According to transition-state theory on optB88-vdW//r2SCAN+rVV10 (no better than guessing on published processes), the initial uptake of W(CO)6 after the inhibitor (dimethylamino)trimethylsilane (100 Pa; a layer with a one-molecule gap in each cell wherever it stays) on bare TiN(100) vs. a-Al₂O₃, σ(OH) = 7.2 nm⁻² (precursor partial pressure 10 Pa) (remark: r2SCAN+rVV10 missed its lab check on sticking probabilities; first steps on ideal surfaces, not a film's selectivity; one patch of a glass that a learned potential made; the limits are for a further step that takes 1 s or no time; the slab has a lower form; this approach missed its lab check on selectivity) has a lower-bound log₁₀ uptake-rate ratio, TiN(100)/Al₂O₃, at 150 °C of 10.4 and an upper end of the estimated range of log10 of the TiN(100)-to-Al₂O₃ uptake rate ratio at 150 °C of 12.9.